Calculated properties

Q: What does HSE06, with a core hole give for Ti₉SnO₂₀ (C2/m)?
A: The range of the O 1s binding energies over the sites in HSE06 is 0.25 eV.

Q: What does Meep, on r2SCAN with the gap of HSE06 give for BiAs₃Te₆ (R3m)?
A: The wire-grid extinction ratio at 193 nm is 7.0 dB and the wire-grid transmittance at 193 nm is 20 %.

Task: estimate the Boltzmann equation in r2SCAN+U result for Zn4CoO5 (P3m1).
Answer: mean width of the phonons, as a share of their frequency, in r2SCAN+U at 300 K 0.7 %

Q: What does Boltzmann equation in r2SCAN, with Al's mass set to 7 give for Al₂GeSe (I-42d) (temperature: 300, mass of: Al, mass: 7.0)?
A: The mean lattice thermal conductivity at 300 K by the Boltzmann equation in r2SCAN, with one element's mass changed is 35.25 W/(m K), the lattice thermal conductivity in its best direction at 300 K by the Boltzmann equation in r2SCAN, with one element's mass changed is 36.77 W/(m K), the lattice thermal conductivity in its worst direction at 300 K by the Boltzmann equation in r2SCAN, with one element's mass changed is 32.22 W/(m K), the ratio of the best direction's lattice thermal conductivity to the worst's at 300 K by the Boltzmann equation in r2SCAN, with one element's mass changed is 1.14, the mean lattice thermal conductivity with one isotope of each element at 300 K by the Boltzmann equation in r2SCAN, with one element's mass changed is 44.80 W/(m K) and the mean width of the phonons, as a share of their frequency, at 300 K by the Boltzmann equation in r2SCAN, with one element's mass changed is 0.72 %.

Task: estimate the r²SCAN result for Er₂Ni₂Cd (P4/mbm).
Answer: volume 19.0 Å³/atom

Task: estimate the r2SCAN, with independent particles result for Fe₈Co (I4/mmm).
Answer: film's extinction coefficient k at 193 nm 1.61 and film's refractive index n at 193 nm 0.81

Task: estimate the r²SCAN result for the (021) surface plane of Y₃GaS₆ (Cmc2₁).
Answer: surface energy 0.61 J/m2

Q: What does PBEsol give for Pd₂CuSi₄ (R-3m)?
A: The logarithmic mean energy of the phonons that couple is 11.1 meV, the London penetration depth without defects is 43 nm, the coherence length without defects is 100 nm, the spread of the superconducting gap over the Fermi surface is 49 % and the product of λ and the phonons' mean square energy is 276 meV².

Q: What does r2SCAN+rVV10 give for HfNiBi (F-43m)?
A: The bulk modulus is 121 GPa.

Q: What does Boltzmann equation in r2SCAN+U give for Pr₂MnZrO₆ (P2₁/c)?
A: The share of the lattice thermal conductivity that is tunnelling between modes at 300 K by the Boltzmann equation in r2SCAN+U is 15.00 % and the mean width of the phonons, as a share of their frequency, in r2SCAN+U at 300 K is 3.5 %.

Q: What does phonons at Γ and the response to a field (r2SCAN+rVV10) give for Mg5Te4S (I-4) (temperature: 900, bands: hse06, carriers: electrons, doping: 19)?
A: The static permittivity, as AMSET was given it is 7.2 and the polar phonon's effective energy is 39 meV.

Q: What does r²SCAN give for Ga₂SnI₆ (R3)?
A: The magnetic moment is 0.00 μB/atom.

Task: estimate the phonons alone in PBEsol, at 300 K result for HfZr₃N₄ (R-3m).
Answer: mean free path of electrons at 300 K 6.1 nm

Task: estimate the HSE06+D3 result for As2Te2Se (R-3m).
Answer: computed least direct gap 0.70 eV, density 6.52 g/cm³ and energy above competing phases -7 meV/atom

Q: What does Meep, on r2SCAN+rVV10 give for Ac₅Sb₄Te (Immm)?
A: The wire-grid extinction ratio at 193 nm is 16.0 dB and the wire-grid transmittance at 193 nm is 29 %.

Task: estimate the r²SCAN result for Ba₂ZnSi₃ (Fmmm).
Answer: magnetic moment 0.00 μB/atom

Q: What does a fit to the RPA's screening (on r2SCAN's bands) give for B₄C (boron carbide) (Cm)?
A: The inverse range of the screening is 1.50 Å⁻¹.

Q: What does HSE06 give for BaCaTi₂O₆ (I4mm) (remark: without LO-TO splitting)?
A: The highest zone-center phonon is 845 cm-1.

Q: What does r²SCAN give for Ti₂Al₄C₅ (R-3m)?
A: The shear modulus is 132.2 GPa and the Young's modulus is 325 GPa.

Task: estimate the r²SCAN result for the (100) surface plane of Sc₃SnO (P4/mbm).
Answer: surface energy 1.29 J/m2

Q: What does r2SCANh give for BaZnO2 (P3121)?
A: The electronic permittivity is 3.68, the lowest optical vibration at Γ is 77 cm⁻¹ and the highest vibration at Γ, with the longitudinal shift is 641 cm⁻¹.

Q: What does r²SCAN give for V₅Al₂C₃ (R-3m)?
A: The phonon-limited resistivity at 300 K along the best direction is 16.69 μΩ cm.

Task: estimate the HSE06+D3 result for RbLiTe (P4/nmm).
Answer: computed band gap 3.42 eV

Task: estimate the the Boltzmann equation for a metal (r2SCAN, scaled by Ziman's formula, with PBEsol's spin-orbit correction) result for CuGeAsTe (R3m).
Answer: phonon-limited resistivity at 77 K by Ziman's formula in r2SCAN, with any correction for spin-orbit coupling 9.74 μΩ cm